{"compound": "InGaPSb", "space_group": "R3m", "system": "neutral vacant Ga site (Va(Ga)), 28-atom supercell", "method": "LDA", "electronic DOS in a window of about ±0.4 eV centered on the Fermi energy [states/eV per atom]": 0.175}
{"compound": "Hf2SSe2Te", "system": "Nb substituting for Hf (Nb(Hf)) (next to 2 S, 2 Se and 2 Te) in a sheet, doped with 12.5% niobium", "method": "r²SCAN", "electronic DOS in a window of about ±0.4 eV centered on the Fermi energy [states/eV per atom]": 0.300}
{"compound": "TaNbCN", "space_group": "R3m", "system": "O substituting for N (O(N)), doped with 14.3% oxygen", "method": "PBE", "electronic DOS in a window of about ±0.4 eV centered on the Fermi energy [states/eV per atom]": 0.310}
{"compound": "YGa2", "space_group": "P6/mmm", "system": "Cd substituting for Ga (Cd(Ga)), 1 out of 16", "method": "r²SCAN", "electronic DOS in a window of about ±0.4 eV centered on the Fermi energy [states/eV per atom]": 0.396}